Calculated properties

Compound, Space group, Method, Average atomic basin volume of strontium from Bader analysis [Å³], Average atomic basin volume of silver from Bader analysis [Å³], Average atomic basin volume of aluminum from Bader analysis [Å³], Average atomic basin volume of tin from Bader analysis [Å³]
SrAgAlSn2, I-4m2, DFT (r2SCAN), 21.3, 24.4, 16.2, 33.9